## Cu2 In1 S1 Se2 (Cc, No. 9)
r²SCAN results
quadrupole coupling size (S): 8.05 MHz
highest NQR line (S): 4.03 MHz

## Ba1 Te3 Ti1 (P63/mmc, No. 194)
r²SCAN+rVV10 results
quadrupole coupling size (Ti): 17.1 MHz
highest NQR line (Ti): 3.66 MHz
field gradient Vzz (Te): -7.84 ×10²¹ V/m²
field gradient's asymmetry (Te): 0.18